alpha-Y2Si2O7 (P-1), +0.5% uniaxial strain along [001] by HSE => calculated direct band gap 6.683 eV